Calculated properties

tetragonal Sr4SbAsO (space group I4mm), Ho replacing Sr, Wyckoff site 4b, x = 0, y = 0.5, z = 0.16, growth conditions minimizing the defect formation energy
functional: r²SCAN+rVV10 with HSE06 band edges
formation energy with Fermi level in mid gap: 0.05 eV

orthorhombic MgSiO3 perovskite, Al replacing Si, in the growth environment that most promotes this defect
functional: r²SCAN with HSE06 band edges
remark: further charges may be stable
formation energy with Fermi level in mid gap: -1.73 eV